Simulation summary

When MnAl2TeO8 (Cmmm) is calculated with r²SCAN+U, the K0 is 220 GPa. We ran r2SCAN on LaScZn4 (P6/mmm) and found that its K0 is 74 GPa. When NbMnRu2 (P4/mmm) is calculated with r2SCAN, the K0 is 228 GPa. When LaGaAl (P-6m2) is calculated with r2SCAN, the K0 is 69 GPa. When KTcCl3 (C2/c) is calculated with r²SCAN+rVV10, the K0 is 22 GPa. When Ca2Pd3As (R-3m) is calculated with r2SCAN, the K0 is 96 GPa. When FeAsP (P21/c) is calculated with r2SCAN, the K0 is 167 GPa. We ran r2SCAN on Y4Sn2C (I4/mmm) and found that its K0 is 72 GPa. We ran r2SCAN on BaMg2Ga6 (Immm) and found that its K0 is 48 GPa. When Sc4Rh5Zn (P4/mmm) is calculated with r2SCAN, the K0 is 157 GPa. We ran r2SCAN on NiHg4 (Im-3m) and found that its K0 is 68 GPa. We ran r2SCAN on Mg4GaBi2 (P1) and found that its K0 is 34 GPa.